DFT results

| Formula | Case | Method | Remark | Result |
|---|---|---|---|---|
| the reaction CH3N(CH)CHCHN(CH2)CH2* → CH3N(C)CHCHN(CH2)CH2* + H* on Ni-terminated δ-Ni2Si(100) (axes b < a < c) | - | optB88-vdW//rev-vdW-DF2 | the same calculation in rev-vdW-DF2 missed its lab check | energy barrier for the surface reaction from the adsorbed initial state 0.97 eV |
| dipolar dissociation (DD) channel e⁻ + TaOBr → Br⁻ + [TaO]⁺ + e⁻ (gas phase) | - | B2GP-PLYP-D3(BJ)//ωB97X-D3(BJ) | not checked against measurements; a ground state's spin is unsure | thermodynamic threshold (T = 0 K) 8.37 eV |
| pristine Ru(0001) | reaction [CHO2]* + HfCl4 → Cl* + [CHO2]HfCl3* at a full inhibitor layer of HCOOH (bound by HCOOH → CHO2* + ½ H2; 7.6 per nm²), less one molecule per cell,, 1.57 nm² supercell | r2SCAN+rVV10 | - | TS bond length of the reacting Hf–O pair 2.19 angstrom; TS bond length of the reacting Hf–Cl pair 3.95 angstrom; TS bond length of the reacting Cl–Ru pair 2.29 angstrom |
| polar orthorhombic (Pca21) Hf0.5Zr0.5O2 with Ga on 6.25% of the cation sites and compensating vacancies on 1.56% of the O sites | (001) film, -3% epitaxial strain, one Hf15Zr15Ga2O63 SQS supercell | r2SCAN+rVV10 | - | average effective coordination number of Ga 5.4; average bond length lav of Ga 1.966 angstrom; average effective coordination number of Hf 6.8; average bond length lav of Hf 2.108 angstrom; average effective coordination number of Zr 6.6; average bond length lav of Zr 2.115 angstrom |
| a-SiO2 (1 OH per 6 Si, Si36O75H6 supercell) | one NH3 molecule, at one cell's limiting aperture, a ring window of 10 Si and 10 O atoms, centered 2.21 Å from the closest atom of the undeformed glass, nearest contact H–O 2.02 Å | r2SCAN+rVV10 | not checked against measurements; the glass is a bond-switching model; a lower path may be missing | permeation activation energy EP (maximum along the most favorable pathway through the glass, measured from the free gas) 0.33 eV; migration barrier from the lowest-energy site to the highest saddle point on the most favorable path through the glass 1.25 eV; zero-point vibrational energy correction to the permeation barrier height 0.12 eV |
| amorphous In-Ga-O with In:Ga = 1:1 | Ga atom (neighbours O at 1.83, 1.84, 1.87 and 1.90 Å; H at 1.92 Å; nearest metal Ga at 3.06 Å; 1.92 Å from the defect) at interstitial H (charge 0; as H on metal; nearest metals Ga at 1.9 Å, Ga at 2.5 Å, In at 2.7 Å, Ga at 2.7 Å and In at 2.7 Å) | HSE06 on r2SCAN geometries | a learned potential made the glass; this method's Ga and In couplings were 30 to 70% too small in two measured radicals; the isotropic part lacks core polarization; this form is never the stable one in HSE06 | ⁶⁹Ga isotropic hyperfine coupling constant -186 MHz; smallest-magnitude ⁶⁹Ga A-tensor principal value -168 MHz; ⁶⁹Ga hyperfine principal value (intermediate in magnitude) -193 MHz; ⁶⁹Ga HFC tensor principal value of greatest magnitude -197 MHz |
| CHNH on the Al/Rh-terminated (110) surface of RhAl | - | RPBE//rev-vdW-DF2 | the same calculation in rev-vdW-DF2 missed its lab check | energy of formation from CH4(g), NH3(g) and H2(g) 2.06 eV |
| single gas-phase pair of neutral V and Rh atoms | lowest electronic state found, classical scattering, repulsive part of the potential, Rh projectile on a stationary V target, lab-frame energy | scalar-relativistic r2SCAN | not checked against measurements | nuclear stopping cross-section Sn(E) at E = 302 eV 487 eV Å²; nuclear stopping cross-section Sn(E) at E = 906 eV 950 eV Å²; nuclear stopping cross-section Sn(E) at E = 3020 eV 1810 eV Å²; nuclear stopping cross-section Sn(E) at E = 9060 eV 2830 eV Å² |
| gaseous In(EtCp)Me2 | name: (ethylcyclopentadienyl)dimethylindium | binary-encounter-Bethe (BEB) theory on Hartree-Fock orbitals with an ωB97M-V threshold | not checked against measurements | total electron impact ionisation cross-section at 50 eV 24.9 Å²; total electron impact ionisation cross-section at 70 eV 26.4 Å²; total electron impact ionisation cross-section at 100 eV 25.6 Å²; total electron impact ionisation cross-section at 200 eV 20.4 Å²; total electron impact ionisation cross-section at 500 eV 12.0 Å²; total electron impact ionisation cross-section at 1000 eV 7.33 Å² |
| reaction CH3C(O)CC(CH3)O* → CH3CCC(CH3)O* + O* on Ru/Si-terminated CsCl-type RuSi(110) | - | r2SCAN+rVV10//rev-vdW-DF2 | the same calculation in rev-vdW-DF2 missed its lab check | energy barrier for the surface reaction from the adsorbed initial state 0.92 eV |
| pseudomorphic cobalt on a bare TiC (100) surface | - | rev-vdW-DF2 | the same calculation in r2SCAN+rVV10 missed its lab check on wetting | per-atom energy of deposited monolayer 1 relative to the unstrained bulk metal (negative if the film wets the substrate) 1.19 eV; differential formation energy per atom of monolayer 2 (reference: unstrained bulk metal) -0.40 eV; differential formation energy per atom of monolayer 3 (reference: unstrained bulk metal) 0.33 eV; change in surface energy on adding the first monolayer, relative to the bulk metal 2.04 J/m^2; monolayer binding energy per adatom, relative to atoms in vacuum, for the first ML (> 0 if bound) 3.98 eV |
| OZn | Ni_Zn defect, q = +1, S = 3/2, n_def = 1×10²⁰ cm⁻³, without phonon–carrier scattering, orientational average | HSE06 (partly with r2SCAN force constants) + T-matrix and Boltzmann transport | the same calculation in r2SCAN missed its lab check on dopants that give free carriers; the defect's scattering is probably a little low; leaves out scattering by the defect's spin or reorientation | kL (T = 300 K, boundary scattering length 20 nm) 10.4 W m-1 K-1; kL (T = 300 K, boundary scattering length 100 nm) 20.7 W m-1 K-1; kL (T = 300 K, boundary scattering length 1000 nm) 35.8 W m-1 K-1 |